Computed values

With r²SCAN, we obtain for the calcium platinum gold boride CaPt₂AuB (P4/nmm) a V/N of 16 Å^3/atom.
Calculations on the (201) surface of holmium cobalt silicide HoCoSi (Pnma) (spin polarisation off) with GGA-PBEsol yield a surface energy per unit area of 1.6 J/m².